monoclinic Ag2Cr3Hf4Si3O24 (C2) by hybrid DFT (HSE06) => theoretical direct band gap 2.27 eV
trigonal CaSi2Se2 (P-3m1) by hybrid DFT (HSE06) => theoretical VBM–CBM gap 1.13 eV
cubic RhCu3Be4 (Im-3m), spin-orbit: if heavy by DFT (r2SCAN) => Allen–Dynes logarithmic average frequency 21.4 meV, r2SCAN London penetration depth λL in the clean limit, including any SOC correction 40 nm, ξ_clean (r²SCAN, incl. spin-orbit coupling correction, if any) 182 nm, relative spread of the superconducting gap over the Fermi surface (r2SCAN, with any SOC correction) 40 %, r2SCAN λ⟨ω²⟩ with spin-orbit correction where applied 553 meV²
Bi3Po2Te2 (R-3m) by r2SCAN+rVV10 => theoretical VBM–CBM gap 0.00 eV
tetragonal Zr4NbN5 (I4/m) by DFT (r2SCAN) => E_form -1.78 eV atom⁻¹
LuMg2S3 (P-3m1), (10-13) surface by r2SCAN+rVV10 => E_vac − EF 3.06 eV
Cd2Si2AsP3 (C2) by Boltzmann equation in r2SCAN => ratio of coherence conductivity κc to total lattice thermal conductivity κL at 300 K (BTE with the r2SCAN functional) 0.73 %, ratio of maximum to minimum directional lattice thermal conductivity at 300 K from the Boltzmann transport equation with the r2SCAN functional 1.08, minimum over directions of the lattice thermal conductivity κl at 300 K from r2SCAN Boltzmann transport 9.74 W/(m K), ⟨Γ/ω⟩ (phonon BTE, r2SCAN, 300 K) 0.94 %, κl,avg (300 K, phonon BTE, r2SCAN) 10.10 W/(m K)
BaGe2O5 (Cmce) by hybrid DFT (HSE06) => lattice thermal conductivity along the most conductive direction at 300 K from the Boltzmann transport equation with HSE06 5.73 W/(m K)
GeAs (Pbam), temperature: 300 by Boltzmann equation in r2SCAN => κl,avg (300 K, phonon BTE, r2SCAN) 15.95 W/(m K), lattice thermal conductivity along the least conductive direction at 300 K (r2SCAN) 4.98 W/(m K), ratio of the largest to the smallest principal lattice thermal conductivity at 300 K calculated with r2SCAN 7.1, mode-averaged phonon linewidth normalized by frequency at 300 K with the r2SCAN meta-GGA 0.4 %, ratio of coherence conductivity κc to total lattice thermal conductivity κL at 300 K (BTE with the r2SCAN functional) 0.36 %
cubic distrontium germanide (Fm-3m), temperature: 600 by DFT (r2SCAN) => κL along the highest-κ direction at 600 K (r2SCAN, BTE) 1.77 W/(m K), direction-averaged phonon thermal conductivity of the isotopically pure crystal at 600 K from the Boltzmann transport equation with r2SCAN 1.78 W/(m K), relative weight of four-phonon processes in the scattering of heat-conducting phonons at 600 K (r2SCAN Boltzmann transport) 13.0 %, Λ at κ_cum/κL = 0.5 (r2SCAN phonon BTE, 600 K) 11.2 nm, lattice thermal conductivity κa at 600 K from r2SCAN BTE calculations 1.77 W/(m K), b-axis lattice thermal conductivity at 600 K from the Boltzmann transport equation with r2SCAN 1.77 W/(m K)
monoclinic KBa11Ru4H24O3F (Pm) by hybrid DFT (HSE06) => theoretical VBM–CBM gap 3.44 eV
cubic ordered IrGa0.5Al0.5 (Fm-3m) by DFT (r2SCAN) => shear elastic modulus 93 GPa, Young's modulus 249 GPa
Al5AsP4 (I-4), carriers: electrons by PBEsol, with the gap widened to HSE06's => high-frequency dielectric constant with the band gap corrected to the HSE06 value 7.5, static dielectric constant with the band gap corrected to the HSE06 value 9.6
monoclinic Sc5Hf2N7 (C2/m) by DFT (r2SCAN) => mass per unit volume 7.08 g/cm³, formation energy ΔEcp relative to the most competing phases -2 meV atom⁻¹, E_coh per atom 6.92 eV atom⁻¹, total DOS at the Fermi energy 0.16 per eV per atom
BaAgInTe2 (R3m) by DFT (r2SCAN) => bulk modulus B 32 GPa
triclinic SmHgW2O8 (P-1) by r2SCAN+rVV10 => formation energy ΔEcp relative to the most competing phases 23 meV atom⁻¹